Simulation summary

We ran HSE06 on PdAu2Zn2 [R-3m] (-1% biaxial strain in the (0001) plane) and found that its theoretical VBM–CBM gap is 0.00 eV.
When orthorhombic InAlBSb3 [Pmn2_1, #31] is calculated with HSE06, the theoretical VBM–CBM gap is 0.67 eV.